First-principles data

HSE06 predicts that a Mg_Zn center (12-fold site) in Zn8Pd4Y in C2/m, #12 (substitution level 1/16) has a substitution energy of -0.05 eV. PBEsol predicts that BaPt2P2 in I4/mmm has a density of states within about 0.4 eV of the Fermi level of 0.467 states/eV per atom. vdW-DF-C09 gives the (100) surface of Rh3Pt in I4/mmm (3.8 Å film) (remark: doubtful: it includes the strain energy of another functional's geometry) a surface energy of 3.01 J/m2. LDA gives the (110) facet of Ir2TaTi in P4/mmm, #123 (4.1 Å thick) a density of states within about 0.2 eV of the Fermi level of 1.077 states/eV per atom. SOGGA gives AlIn3As2Sb2 in P3m1, #156 a computed gap between filled and empty levels of 0.000 eV. r2SCAN predicts that a neutral Mg_i center in InRh4Mg5 in P4/mmm, #123 (40-atom simulation cell) has a largest shift of a host atom of 1.109 Å. r2SCAN predicts that the (010) facet of In5Rh2Ba in Immm, #71 (15.6 Å thick) has a mean distance to the nearest neighbour of 2.748 Å, a distance between the film's outermost nuclei of 14.56 Å and a shortest distance between two atoms of 2.559 Å. SOGGA gives the (101) facet of Pd2CoTi3 in P4/mmm, #123 (10.8 Å thick) a density of states within about 0.2 eV of the Fermi level of 1.262 states/eV per atom and a largest spin moment on one atom of 0.000 μB.